{"compound": "InGaZnO4 in the amorphous state", "system": "O atom (bonded to 2 In, 1 Ga and 1 Zn; 3.44 Å from the defect) at interstitial H (charge +1; as a hydroxyl; nearest metals Zn at 2.4 Å, Ga at 2.5 Å, In at 2.8 Å, In at 2.9 Å and Zn at 2.9 Å)", "method": "r²SCAN", "remark": "not checked against measurements; a learned potential made the glass; includes a lasting rearrangement of the glass; without the cell's charged background, about 0.2 eV higher per unit of positive charge; with the core hole its sign may differ", "initial-state ΔBE(O 1s) vs. the O mean in the defect-free film [eV]": 0.43, "initial-state O 1s core-level binding energy shift relative to the same atom in the defect-free structure [eV]": 0.12}
{"compound": "amorphous InGaZnO_x (In/Ga/Zn molar ratio 3/1/2)", "system": "O atom (bonded to 1 In and 3 Zn; 2.71 Å from the defect) at an O vacancy (charge +2; the missing O was bonded to 1 In and 2 Zn; nearest metals Zn at 2.2 Å, In at 2.6 Å, Zn at 2.9 Å, Zn at 3.2 Å and In at 3.2 Å)", "method": "r²SCAN", "remark": "not checked against measurements; a learned potential made the glass; without the cell's charged background, about 0.2 eV higher per unit of positive charge; with the core hole its sign may differ", "initial-state ΔBE(O 1s) vs. the O mean in the defect-free film [eV]": 0.06, "initial-state O 1s core-level binding energy shift relative to the same atom in the defect-free structure [eV]": 0.53}
{"compound": "amorphous InGaZnO_x (In/Ga/Zn molar ratio 1/1/2)", "system": "O atom (bonded to 1 In, 1 Ga and 2 Zn; 3.35 Å from the defect) at an O vacancy (charge 0; the missing O was bonded to 1 Ga and 3 Zn; nearest metals Ga at 1.4 Å, Zn at 1.7 Å, Zn at 2.0 Å, Zn at 2.2 Å and In at 2.9 Å)", "method": "r²SCAN", "remark": "not checked against measurements; a learned potential made the glass; with the core hole its sign may differ", "initial-state ΔBE(O 1s) vs. the O mean in the defect-free film [eV]": 0.51, "initial-state O 1s core-level binding energy shift relative to the same atom in the defect-free structure [eV]": 0.06}
{"compound": "amorphous InGaZnO_x (In/Ga/Zn molar ratio 10/1/1)", "system": "O atom (bonded to 3 In and 1 Zn; 3.60 Å from the defect) at interstitial H (charge +1; as a hydroxyl; nearest metals In at 2.5 Å, In at 2.6 Å, In at 2.7 Å, In at 2.9 Å and In at 3.1 Å)", "method": "r²SCAN", "remark": "not checked against measurements; a learned potential made the glass; includes a lasting rearrangement of the glass; without the cell's charged background, about 0.2 eV higher per unit of positive charge; with the core hole its sign may differ", "initial-state ΔBE(O 1s) vs. the O mean in the defect-free film [eV]": 0.53, "initial-state O 1s core-level binding energy shift relative to the same atom in the defect-free structure [eV]": 0.27}
{"compound": "amorphous InGaZnO_x (In/Ga/Zn molar ratio 4/2/3)", "system": "O atom (bonded to 2 In and 1 Ga; 2.52 Å from the defect) at an O vacancy holding one H (charge +1; as H on metal; the missing O was bonded to 2 In and 1 Ga; nearest metals Ga at 1.6 Å, In at 2.1 Å, In at 2.9 Å, In at 3.1 Å and Ga at 3.2 Å)", "method": "r²SCAN", "remark": "not checked against measurements; a learned potential made the glass; without the cell's charged background, about 0.2 eV higher per unit of positive charge; with the core hole its sign may differ", "initial-state ΔBE(O 1s) vs. the O mean in the defect-free film [eV]": 0.25, "initial-state O 1s core-level binding energy shift relative to the same atom in the defect-free structure [eV]": -0.01}
{"compound": "In2O3 in the amorphous state", "system": "O atom (bonded to 4 In; 3.31 Å from the defect) at interstitial H (charge -1; as a hydroxyl; nearest metals In at 2.3 Å, In at 2.6 Å, In at 2.7 Å, In at 2.8 Å and In at 3.0 Å)", "method": "r²SCAN", "remark": "not checked against measurements; a learned potential made the glass; it may ionize in a larger cell; metals trap two of the electrons, and in HSE06 such forms are almost never as stable as charge +1; includes a lasting rearrangement of the glass; without the cell's charged background, about 0.2 eV higher per unit of positive charge; with the core hole its sign may differ", "initial-state ΔBE(O 1s) vs. the O mean in the defect-free film [eV]": 0.27, "initial-state O 1s core-level binding energy shift relative to the same atom in the defect-free structure [eV]": 0.12}
{"compound": "amorphous In-Ga-Zn oxide (In:Ga:Zn = 1:1:4)", "system": "O atom (bonded to 4 Zn; to 3 Zn without the defect; 2.76 Å from the defect) at an O vacancy holding two H (charge +2; as one H on metal and a hydroxyl; the missing O was bonded to 4 Zn; nearest metals Zn at 2.0 Å, Zn at 2.3 Å, Zn at 2.3 Å, Zn at 2.3 Å and Zn at 3.5 Å)", "method": "r²SCAN", "remark": "not checked against measurements; a learned potential made the glass; without the cell's charged background, about 0.2 eV higher per unit of positive charge; with the core hole its sign may differ", "initial-state ΔBE(O 1s) vs. the O mean in the defect-free film [eV]": 0.50, "initial-state O 1s core-level binding energy shift relative to the same atom in the defect-free structure [eV]": 1.02}
{"compound": "amorphous indium-zinc oxide (1:3 In:Zn)", "system": "O atom (bonded to 1 In and 3 Zn; 3.26 Å from the defect) at an O vacancy holding one H (charge -1; as H on metal; the missing O was bonded to 1 In and 3 Zn; nearest metals Zn at 1.5 Å, Zn at 1.8 Å, In at 2.0 Å, Zn at 2.5 Å and Zn at 3.1 Å)", "method": "r²SCAN", "remark": "not checked against measurements; a learned potential made the glass; it may ionize in a larger cell; metals trap two of the electrons, and in HSE06 such forms are almost never as stable as charge +1; without the cell's charged background, about 0.2 eV higher per unit of positive charge; with the core hole its sign may differ", "initial-state ΔBE(O 1s) vs. the O mean in the defect-free film [eV]": -0.02, "initial-state O 1s core-level binding energy shift relative to the same atom in the defect-free structure [eV]": -0.16}
{"compound": "amorphous In-Ga oxide (In:Ga = 3:1)", "system": "O atom (bonded to 4 In; 2.29 Å from the defect) at an O vacancy (charge +2; the missing O was bonded to 4 In and 1 Ga; nearest metals Ga at 2.2 Å, In at 2.2 Å, In at 2.4 Å, In at 2.5 Å and In at 2.6 Å)", "method": "r²SCAN", "remark": "not checked against measurements; a learned potential made the glass; includes a lasting rearrangement of the glass; without the cell's charged background, about 0.2 eV higher per unit of positive charge; with the core hole its sign may differ", "initial-state ΔBE(O 1s) vs. the O mean in the defect-free film [eV]": 0.10, "initial-state O 1s core-level binding energy shift relative to the same atom in the defect-free structure [eV]": 0.41}
{"compound": "amorphous InGaZnO_x (In/Ga/Zn molar ratio 2/1/1)", "system": "O atom (bonded to 2 In and 1 Ga; 3.69 Å from the defect) at an O vacancy holding one H (charge +1; as H on metal; the missing O was bonded to 1 Ga and 2 Zn; nearest metals Ga at 1.9 Å, Zn at 2.0 Å, Zn at 2.8 Å, Zn at 3.0 Å and Zn at 3.3 Å)", "method": "r²SCAN", "remark": "not checked against measurements; a learned potential made the glass; without the cell's charged background, about 0.2 eV higher per unit of positive charge; with the core hole its sign may differ", "initial-state ΔBE(O 1s) vs. the O mean in the defect-free film [eV]": -0.05, "initial-state O 1s core-level binding energy shift relative to the same atom in the defect-free structure [eV]": -0.02}
{"compound": "amorphous InGaZnO_x (In/Ga/Zn molar ratio 1/3/2)", "system": "O atom (bonded to 2 In and 1 Ga; 3.94 Å from the defect) at an O vacancy (charge +2; the missing O was bonded to 1 In and 2 Ga; nearest metals Ga at 2.2 Å, In at 2.6 Å, Ga at 3.0 Å, Zn at 3.4 Å and In at 3.5 Å)", "method": "r²SCAN", "remark": "not checked against measurements; a learned potential made the glass; includes a lasting rearrangement of the glass; without the cell's charged background, about 0.2 eV higher per unit of positive charge; with the core hole its sign may differ", "initial-state ΔBE(O 1s) vs. the O mean in the defect-free film [eV]": -0.26, "initial-state O 1s core-level binding energy shift relative to the same atom in the defect-free structure [eV]": -0.12}